Compound & Space group & System & Method & Length of the most stretched In–As bond at 0% tensile strain [Å] & Length of the most stretched In–As bond at 1.2% tensile strain [Å] & Length of the most stretched In–As bond at 3% tensile strain [Å] & Length of the most stretched In–As bond at 6% tensile strain [Å] & Length of the most stretched In–As bond at 9% tensile strain [Å] & Length of the most stretched In–As bond at 12% tensile strain [Å] \\
\hline
InAs & F-43m, #216 & uniaxial strain εzz, z ⊥ (111), εxx = εyy = εxy = 0 & r2SCAN meta-GGA & 2.646 & 2.664 & 2.695 & 2.752 & 2.821 & 2.906 \\